Computed values

| compound | space group | theory | mean LO phonon frequency ωLO [meV] |
|---|---|---|---|
| Na1 S7 Si1 Sm3 | No. 173 | r2SCAN | 33 |
| chalcopyrite BeSiN₂ | - | r2SCAN | 128 |